{"formula": "amorphous HfO₂ with 6.7 OH/nm²", "case": "reaction [C7H5O2]* + Hf(NMe2)4 → NMe2* + [C7H5O2]Hf(NMe2)3* (Hf(NMe2)4 = tetrakis(dimethylamido)hafnium) at a full inhibitor layer of benzoic acid (bound by PhCOOH + OH* → C7H5O2* + H2O; 5.0 per nm²), less one molecule per cell,, 10 Pa gas pressure, 1.19 nm² cell", "xc": "transition-state theory on r2SCAN+rVV10", "remark": "not checked against measurements; from a constrained structure, not a true saddle; one patch of a glass that a learned potential made; the final products' energy is unknown; with estimated vibrations", "log₁₀ of the net reaction rate per surface site (s⁻¹) at 150 °C, side reactions ignored": -43.2, "log₁₀ of the net reaction rate per surface site (s⁻¹) at 250 °C, side reactions ignored": -36.4, "log₁₀ of the net reaction rate per surface site (s⁻¹) at 350 °C, side reactions ignored": -31.8}
{"formula": "clean W(110)", "case": "reaction C6H13F3NSi* → C3H4F3* + C3H9NSi* at a full inhibitor layer of (dimethylamino)dimethyl(3,3,3-trifluoropropyl)silane (bound by SiMe2(C2H4CF3)(NMe2) → SiC6H13NF3* + CH3*; 1.3 per nm²), 1.48 nm² surface unit cell", "xc": "transition-state theory on optB88-vdW//r2SCAN+rVV10", "remark": "r2SCAN+rVV10 missed its lab check on layers' densities and losses; faster ways of decomposing weren't searched; the product can fall back, so it assumes a further step that takes 1 s; the products may lie far above their lowest places; with estimated vibrations", "log₁₀ of the net reaction rate per surface site (s⁻¹) at 150 °C, side reactions ignored": -1.2, "log₁₀ of the net reaction rate per surface site (s⁻¹) at 250 °C, side reactions ignored": -1.0, "log₁₀ of the net reaction rate per surface site (s⁻¹) at 350 °C, side reactions ignored": -0.9, "log₁₀ of the net reaction rate per surface site (s⁻¹) at 450 °C, side reactions ignored": -0.8}
{"formula": "bare TiN(100) surface", "case": "reaction [C4H9S]* + Ru(EtCp)(NC4H4) → EtCp* + [C4H9S]Ru(NC4H4) (Ru(EtCp)(NC4H4) = (ethylcyclopentadienyl)(pyrrolyl)ruthenium) at a full inhibitor layer of butanethiol (bound by BuSH → C4H9S* + ½ H2; 5.6 per nm²), less one molecule per cell,, 10 Pa gas pressure, 1.78 nm² cell", "xc": "transition-state theory on optB88-vdW//r2SCAN+rVV10", "remark": "not checked against measurements; from a constrained structure, not a true saddle; its electronic state is in doubt; the final products' energy is unknown; the reference layer relaxed to a lower form; with estimated vibrations", "log₁₀ of the net reaction rate per surface site (s⁻¹) at 150 °C, side reactions ignored": -46.3, "log₁₀ of the net reaction rate per surface site (s⁻¹) at 250 °C, side reactions ignored": -37.6, "log₁₀ of the net reaction rate per surface site (s⁻¹) at 350 °C, side reactions ignored": -31.7}
{"formula": "bare Ru(0001)", "case": "reaction [C2H5O]* + Ru(EtCp)(dmpd) → dmpd* + [C2H5O]Ru(EtCp) (Ru(EtCp)(dmpd) = (2,4-dimethylpentadienyl)(ethylcyclopentadienyl)ruthenium) at a full inhibitor layer of ethanol (bound by EtOH → C2H5O* + ½ H2; 5.7 per nm²), 1.57 nm² cell, gas at 10 Pa", "xc": "transition-state theory on r2SCAN+rVV10", "remark": "not checked against measurements; a higher saddle may lie on the way; an inhibitor lifts off the surface, over an unknown barrier; from a constrained structure, not a true saddle; the separated products may be too high; with estimated vibrations", "log₁₀ of the net reaction rate per surface site (s⁻¹) at 150 °C, side reactions ignored": -35.7, "log₁₀ of the net reaction rate per surface site (s⁻¹) at 250 °C, side reactions ignored": -28.5, "log₁₀ of the net reaction rate per surface site (s⁻¹) at 350 °C, side reactions ignored": -23.5}
{"formula": "a-SiO₂ with 4.1 F/nm²", "case": "reaction MoOCl4 → MoOCl4* (with its Mo=O added across a bond of the surface's Si, which opens), 10 Pa gas pressure, 1.45 nm² cell", "xc": "transition-state theory on rev-vdW-DF2//r2SCAN+rVV10", "remark": "this method missed its lab check on sticking probabilities; a higher saddle may lie on the way; one patch of a glass that a learned potential made; the product can fall back, so it assumes a further step that takes 1 s; the slab has a lower form; with estimated vibrations", "log₁₀ of the net reaction rate per surface site (s⁻¹) at 150 °C, side reactions ignored": -14.7, "log₁₀ of the net reaction rate per surface site (s⁻¹) at 250 °C, side reactions ignored": -14.6, "log₁₀ of the net reaction rate per surface site (s⁻¹) at 350 °C, side reactions ignored": -14.5, "log₁₀ of the net reaction rate per surface site (s⁻¹) at 450 °C, side reactions ignored": -14.4}
{"formula": "bare Cu(111)", "case": "reaction MoO2Cl2 → MoO2Cl* + Cl* at a full inhibitor layer of acetic acid (bound by AcOH → C2H3O2* + ½ H2; 6.7 per nm²), less one molecule per cell,, 1.48 nm² cell, gas at 10 Pa", "xc": "transition-state theory on r2SCAN+rVV10", "remark": "not checked against measurements; a small barrier may precede the bound state; from a constrained structure, not a true saddle; the inhibitors move aside, over an unknown barrier; the product can fall back, so it assumes a further step that takes 1 s; the top is only an upper limit; the top may be a constrained point on the way into the layer; with estimated vibrations", "log₁₀ of the net reaction rate per surface site (s⁻¹) at 250 °C, side reactions ignored": -0.4, "log₁₀ of the net reaction rate per surface site (s⁻¹) at 400 °C, side reactions ignored": -0.7, "log₁₀ of the net reaction rate per surface site (s⁻¹) at 550 °C, side reactions ignored": -2.8}